Calculated properties

formula, system, method, remark, "length of the O–Hf bond formed in the reaction, in the product geometry [Å]"
chlorinated m-HfO2(-111) with 9.2 Cl/nm², "ligand transfer Cl* + CF3COOH → CF3COO* + HCl, which hands CF3COO to a top Hf atom (originally bonded to 4 O and 3 Cl), cell area 1.31 nm²", r²SCAN+rVV10, a far lower form of the product probably exists; includes the strain of a crowded layer; the product has a lower form, 2.28